We ran B3PW91 on Rb₂ZrClI₂Br₃ (#42) (remark: doubtful: the cell and its end members may not have kept one structure) and found that its energy of mixing ΔE_mix (reference states: Rb₂ZrClBr₅ and Rb₂ZrClI₅, both in space group I4mm) is 1.888 meV atom⁻¹.

When PbCd3S2Te2 (P3m1) is calculated with HSE12s, the computed direct band gap is 1.146 eV and the mh* (harmonic average over directions) is 0.366 m_e.

When SrAgIrGe₂ (#119) is calculated with r2SCAN-L, the density of states within about 0.2 eV of the Fermi energy is 0.546 states/eV per atom.

When LaLuZrGa2 (F222) is calculated with DFT (LDA), the density of states within about 0.4 eV of the Fermi energy is 1.074 states/eV per atom.